Simulation summary

harmonic transition-state theory on optB88-vdW//rev-vdW-DF2 gives the reaction SiH3CH3* → SiH2CH3* + H* on Sc/Si-terminated ScSi(010) (axes c < a < b) (remark: the same calculation in rev-vdW-DF2 missed its lab check on barriers; the program warned about an electronic state) a log10 of the backward rate constant in s⁻¹ (300 °C, per site at unit coverages) of 9.3.
HISS predicts that interstitial H near Si3N4-covered polar faces of Al0.25Ga0.75N (5.0 Å into the amorphous Si3N4 from interface 1, the metal face, (0001), of Al0.25Ga0.75N against Si3N4, bonded to 1 N at charge +1, bonded to 1 Si at charge -1) (remark: one site in one model; a metastable level in HSE06; the same calculation in HSE06 missed its lab check) has a transition level above valence band of Al0.25Ga0.75N (0/-1) of 1.93 eV.
PBEsol + Boltzmann transport with a constant mean free path gives CaRh2Si2 (space group I4/mmm) (r2SCAN structure) (remark: the same calculation in r2SCAN missed its lab check; the mean Hall coefficient's sign depends on the scattering that is assumed) an ordinary weak-field Hall coefficient at 295 K (negative if electron-like) (field along a) of 1.87 ×10⁻¹⁰ m³/C, an ordinary weak-field Hall coefficient at 295 K (negative if electron-like) (field along c) of -5.17 ×10⁻¹⁰ m³/C and an ordinary weak-field Hall coefficient at 295 K (negative if electron-like) (averaged over directions) of -0.476 ×10⁻¹⁰ m³/C.
PBEsol with a finer k-mesh on r2SCAN+rVV10 geometries predicts that a shorted capacitor of polar (Pca21) Hf0.5Zr0.5O2 (001) between Mo(110) electrodes (8 cation planes thick, ordered alloy, at +1% biaxial strain, bcc Mo strained to fit the film, abrupt single-domain model, polarization counted from cubic fluorite) (remark: the same calculation in HSE06 missed its lab check) has an electron barrier (interface that the polarization points away from) of 1.34 eV, an electron barrier (interface that the polarization points toward) of 1.01 eV, a hole barrier (interface that the polarization points away from) of 2.71 eV and a hole barrier (interface that the polarization points toward) of 3.04 eV.
a collision-limit estimate on r2SCAN-D4//PBE0-D3(BJ) with Lindemann falloff gives the gas-phase reaction cyclo[C(CH2CH3)(SiI3)CHCHCHCH] → EtCp + SiI3 (remark: not checked against measurements) a log10 of an upper bound on the rate constant in s⁻¹ (300 °C, in 100 Pa of N2) of 0.0.
rev-vdW-DF2 on r2SCAN+rVV10 geometries gives one K atom on a free-standing octahedral (1T) PtS2 monolayer missing one S atom from the upper face and a nearest S atom from the lower face (remark: not checked against measurements; the empty opening is metastable) a barrier to pass through the sheet from where it lands of 3.70 eV.
r²SCAN predicts that an O atom (of a hydroxyl; neighbours Zn at 2.07 Å (which has 5 O), Zn at 2.09 Å (5 O), In at 2.26 Å (7 O); H at 0.988 Å; 0.99 Å from the defect) at interstitial H (charge +1; as a hydroxyl; nearest metals Zn at 2.2 Å, Zn at 2.4 Å, Zn at 2.7 Å, In at 2.7 Å and In at 2.9 Å) in amorphous InGaZnO4 (remark: not checked against measurements; a learned potential made the glass; without the cell's charged background, about 0.2 eV higher per unit of positive charge; with the core hole its sign may differ) has an initial-state O 1s binding-energy shift (relative to its element's mean in the defect-free film) of 0.22 eV and an initial-state O 1s binding-energy shift (relative to the same atom without the defect) of 1.00 eV.
B2GP-PLYP-D3(BJ)//ωB97X-D3(BJ) predicts that the appearance of Br⁺ from gaseous AsF2Br under electron impact (co-products: AsF2 + 2 e⁻) (remark: not checked against measurements) has a thermochemical threshold energy at 0 K of 14.48 eV.
r²SCAN gives interstitial H near the interface of SiO2 on Si(001) under 1.5% biaxial compression (depth of 5.7 Å in amorphous SiO2 from interface 1, 1 O neighbor(s) in charge state +1, 1 Si neighbor(s) in charge state -1) (remark: one site in one model; the same calculation in HSE06 missed its lab check) an effective correlation energy U (charge 0) of -1.19 eV.
transition-state theory on PBEsol with r2SCAN+rVV10's prefactor gives an isolated Rh adatom on the bare InAs(110) surface (remark: the same calculation in r2SCAN+rVV10 missed its lab check on barriers; the adatom is metastable, as it's lower once it enters or rearranges the surface; it lies within the top layers, so is no ordinary adatom) a rate per path of hopping in the easiest direction (25 °C) of 8.2 s⁻¹, a rate per path of hopping in the easiest direction (100 °C) of 1600 s⁻¹, a rate per path of hopping in the easiest direction (250 °C) of 630000 s⁻¹ and a rate per path of hopping in the easiest direction (400 °C) of 1.8e+07 s⁻¹.
rev-vdW-DF2 predicts that CH3C(CH2)(CH3)N* on the Mo/N-terminated β-Mo2N(001) surface has a shortest bond from adsorbate C to surface Mo of 2.22 Å, a shortest bond from adsorbate N to surface Mo of 2.22 Å, a longest C-C bond length within the adsorbate of 1.54 Å and a C-N bond length within the adsorbate of 1.52 Å.
PBEsol on r2SCAN+rVV10 geometries predicts that V/N co-substituted anatase TiO2 with 1 V on the Ti sublattice and 1 N on the O sublattice per 8 f.u. (stress-free Cm phase, most stable arrangement tested, ideal anatase frame with a ≤ b) (remark: not checked against measurements) has a mean Born effective charge of Ti along a of 6.65 e, a mean Born effective charge of Ti along b of 6.21 e, a mean Born effective charge of Ti along c of 5.82 e, a mean Born effective charge of V along a of 6.03 e, a mean Born effective charge of V along b of 5.13 e and a mean Born effective charge of V along c of 4.96 e.
rev-vdW-DF2 gives a 4-layer stack of InSe in AbbA CaaC BccB CbbC stacking (sites labeled bottom to top, uppercase for anions and lowercase for cations) (remark: not checked against measurements) a spacing between the facing atomic planes of layers 1 and 2 (from the bottom) of 3.010 Å, a spacing between the facing atomic planes of layers 2 and 3 (from the bottom) of 3.006 Å and a spacing between the facing atomic planes of layers 3 and 4 (from the bottom) of 3.083 Å.
ωB97X-D3(BJ) gives gaseous Mo(CO)(NO)⁻ (singlet, anion of: carbonyl(nitrosyl)molybdenum) a zero-point energy of 0.414 eV, a lowest harmonic wavenumber of 97 cm-1 and a highest harmonic wavenumber of 1926 cm-1.
DD-RSH-CAM predicts that a Zr_Zn center in ZnTe (zinc telluride) (space group F-43m) has a distance from the Zr atom to its nearest neighbour, Te (charge +2) of 2.74 Å, a displacement of the Zr atom from the lattice site (charge +2) of 0.14 Å, a distance from the Zr atom to its nearest neighbour, Te (charge +1) of 2.78 Å, a displacement of the Zr atom from the lattice site (charge +1) of 0.12 Å, a distance from the Zr atom to its nearest neighbour, Te (charge 0) of 2.89 Å and a displacement of the Zr atom from the lattice site (charge 0) of 2.42 Å.
ωB97M(2)//PBE0-D3(BJ) gives the gas-phase reaction Mo(nPr)Cl5 → MoCl5 + nPr a bond dissociation enthalpy at 298 K of 89.1 kJ/mol.
LAK predicts that SrPtGe (space group P213) (r²SCAN geometry) has a ballistic conductance per area (across the (001) plane) of 0.169 ×10¹⁵ S/m², a ballistic conductance per area (across the (110) plane) of 0.182 ×10¹⁵ S/m² and a ballistic conductance per area (across the (111) plane) of 0.189 ×10¹⁵ S/m².
r²SCAN gives an O_i center in monoclinic hafnium oxide (space group P21/c) (charge 0, at a 3-fold site of O, C1 symmetry, local vibrational mode: the only one, mainly a stretch of O-O) (remark: its lab check passed, but had no case like this) a harmonic wavenumber of 925 cm-1, a harmonic wavenumber (¹⁸O in place of ¹⁶O at the defect's O) of 900 cm-1 and a harmonic wavenumber (¹⁸O in place of ¹⁶O at an O 1.48 Å from the defect's O) of 899 cm-1.
r2SCAN molecular dynamics gives one impact of a neutral 8 eV He atom on clean W(100) (incident along the normal, on a line that passes 0.19 Å from W 1.5 Å below the top and 0.21 Å from W 4.7 Å below the top, slab at 0 K, depths below the host's highest atom, negative above it) (remark: one trajectory, not a mean) a kinetic energy of the projectile (at 22.7 fs) of 2.43 eV, a kinetic energy of the projectile (at 27.7 fs) of 4.64 eV, a kinetic energy of the projectile (at 31.8 fs) of 5.90 eV, a kinetic energy of the projectile (at 35.5 fs) of 6.86 eV, a kinetic energy of the projectile (at 42.5 fs) of 7.31 eV and a kinetic energy of the projectile (at 46 fs) of 7.35 eV.
r2SCAN on r2SCAN+rVV10 geometries gives a C atom (in C10H24N3W; bonded to N and 3 C; one of 2 alike) of reacted W(NtBu)2(NMe2)2 (split into C10H24N3W (on Ru) and C2H6N (on Ru)) on clean Ru(0001) (adsorption density 0.63 nm⁻²) (remark: other products may be lower) a Bader charge of C (ground state) of 0.43 e, a Bader charge of C (with the core hole, counting its charge) of -0.69 e, an adsorbate's gain of Bader electrons with the core hole (which overstates the charge transfer) of 0.66 and a range of the initial-state C 1s shifts over the like atoms (highest less lowest) of 0.06 eV.
ωB97M-V//ωB97X-D3(BJ) gives the electron-induced breakup of a free Te(SiH3) molecule into atomic tellurium, the SiH3⁺ cation and 2 outgoing electrons (remark: not checked against measurements) a thermochemical threshold energy at 0 K of 10.66 eV.
HSE06-D3//r2SCAN+rVV10 predicts that EtSH adsorbed on bare hexagonal La2O3(0001) (coverage 0.83 per nm², reacted: split into C2H5S (on La) and H (on O), 1 S-H bond opened) (remark: not checked against measurements; other products may be lower) has a reactive adsorption energy from the gas (negative if exothermic) of -1.58 eV.
r2SCAN+rVV10 gives a free-standing (100) film of 6 cation layers cut from antipolar orthorhombic (Pbca) ZrO2 (indexed on a 10.1 × 5.3 × 5.1 Å cell, with 1 × (3 O replaced by 2 N) on each face per 27 Å² cell) (remark: not checked against measurements; the k-mesh can miss a band edge) an ionisation energy (mean of both faces) of 5.33 eV, an electron affinity (mean of both faces) of 2.63 eV and a calculated band gap (counting any surface states) of 2.70 eV.
transition-state theory on HSE06-D3(BJ)//r2SCAN+rVV10 gives the reaction O-H* + MoO2Cl2 → O-MoO2Cl* + HCl (first ligand exchange) on Si(100) (2×1) dimer surface, one OH and one H per dimer, OH on the same-side atom of successive dimers (surface cell area 1.18 nm²) (remark: r2SCAN+rVV10 missed its lab check on barriers) a log10 of the rate of crossing the barrier in s⁻¹ (from the gas at 1 Torr, per free site, 200 °C) of 3.7, a log10 of the rate of crossing the barrier in s⁻¹ (from the gas at 1 Torr, per free site, 300 °C) of 3.1, a log10 of the rate of crossing the barrier in s⁻¹ (from the gas at 1 Torr, per free site, 400 °C) of 2.7, a log10 of the rate constant of crossing the barrier in s⁻¹ (from the adsorbed state, 100 °C) of 4.4, a log10 of the rate constant of crossing the barrier in s⁻¹ (from the adsorbed state, 200 °C) of 6.2 and a log10 of the rate constant of crossing the barrier in s⁻¹ (from the adsorbed state, 300 °C) of 7.4.
r2SCAN-D4//ωB97X-D3(BJ) predicts that the gas-phase DEA reaction SiHF3 + e⁻ → SiF3⁻ + H (remark: not checked against measurements) has a thermochemical threshold energy at 0 K of 1.88 eV.
r2SCAN + Boltzmann transport with a constant relaxation time gives high-pressure monoclinic niobium trisulfide (r²SCAN geometry, b < a < c setting) (remark: this method missed its lab check on Hall coefficients for a constant mean free path; without dispersion, so weakly bound layers or chains may lie too far apart; a component's sign depends on the scattering that is assumed; so anisotropic that a polycrystal's value can lie far from the mean; numerically unsure, as it hardly conducts in one direction) an ordinary weak-field Hall coefficient at 295 K (negative if electron-like) (averaged over directions) of -32.1 ×10⁻¹⁰ m³/C.
HSE06 + Boltzmann transport with a constant relaxation time predicts that NaAuGe (space group Imm2) (r2SCAN structure, axes a < b < c) (remark: the same calculation in r2SCAN missed its lab check on Hall coefficients for a constant mean free path; so anisotropic that a polycrystal's value can lie far from the mean) has an ordinary weak-field Hall coefficient at 295 K (negative if electron-like) (field along a) of 3.84 ×10⁻¹⁰ m³/C, an ordinary weak-field Hall coefficient at 295 K (negative if electron-like) (field along b) of 1.75 ×10⁻¹⁰ m³/C, an ordinary weak-field Hall coefficient at 295 K (negative if electron-like) (field along c) of 3.98 ×10⁻¹⁰ m³/C and an ordinary weak-field Hall coefficient at 295 K (negative if electron-like) (averaged over directions) of 3.19 ×10⁻¹⁰ m³/C.
rev-vdW-DF2 gives SiBr3Cl_ads → SiBr2Cl_ads + Br_ads on silicon-terminated TiSi2(111) with the C54 structure (remark: this method missed its lab check) an activation barrier from the adsorbed reactant of 0.36 eV and an energy of the transition state relative to the gas-phase reactant of -0.11 eV.
RPBE//rev-vdW-DF2 gives Mo(111) slab with a SiF adsorbate layer (1.2 nm² surface supercell) a mean formation energy per adsorbate (0.8 per nm², against HF(g), SiH4(g) and H2(g)) of -2.49 eV, a mean formation energy per adsorbate (2.5 per nm², against HF(g), SiH4(g) and H2(g)) of -2.40 eV, a mean formation energy per adsorbate (5.8 per nm², against HF(g), SiH4(g) and H2(g)) of -2.37 eV, a mean formation energy per adsorbate (8.3 per nm², against HF(g), SiH4(g) and H2(g)) of -2.24 eV, a mean formation energy per adsorbate (10.0 per nm², against HF(g), SiH4(g) and H2(g)) of -2.08 eV and a mean formation energy per adsorbate (11.6 per nm², against HF(g), SiH4(g) and H2(g)) of -1.91 eV.
rev-vdW-DF2 gives an antiparallel bilayer of SnS2 on GaSe sliding from AbbA BaC to AbbA CbA stacking (site order bottom to top, uppercase = anion, coherently strained layers) (remark: not checked against measurements; sensitive to the choice of valence shells) an interlayer binding energy (in AbbA CbA stacking) of 16.68 meV/Å², a sliding barrier (out of AbbA CbA stacking) of 19.19 meV per unit cell, a sliding barrier per area (out of AbbA CbA stacking) of 1.594 meV/Å², a sliding barrier (out of AbbA BaC stacking) of 14.83 meV per unit cell and a peak interlayer shear stress (out of AbbA CbA stacking) of 368 MPa.
r2SCAN+rVV10 predicts that a surface Si atom (bonded to 3 O, and to Cl of the adsorbate; 1.3 Å below the adsorbate-free surface's top heavy atom) beside reacted SiCl4 (split into Cl3Si (on O) and Cl (on Si)) on amorphous SiO2 surface at a coverage of 4.1 Si-CH3 groups per nm² (adsorption density 0.69 nm⁻²) (remark: one small patch, and a learned potential made the glass; other products may be lower) has a shortest bond length Si-O of 1.59 Å, a longest bond length Si-O of 1.60 Å and a bond length Si-Cl (to the adsorbate) of 2.03 Å.
r2SCAN+rVV10 gives the reaction Ti-O + H2O → Ti-OH + H-O of one molecule with one Ti-O bond in amorphous TiO2 (at one 2.02 Å bond picked as typical, with the attacked Ti bonded to 6 O, and the leaving O to 3 Ti at angles of 101° and 138° to the bond) (remark: this method missed its lab check on reaction energies; a learned potential made the glass; other bonds change too; the search is unsure in glasses with a metal; the attacked bond doesn't fully break) a free energy of reaction (each gas at 1 bar, 25 °C) of 1.26 eV, a free energy of reaction (each gas at 1 bar, 400 °C) of 1.90 eV and a free energy of reaction (each gas at 1 bar, 900 °C) of 2.73 eV.